CuKS (P6$_3$/mmc) by HISS => calculated largest E$_g$ near the Fermi energy 2.165 eV, calculated electronic gap between occupied and empty levels 2.165 eV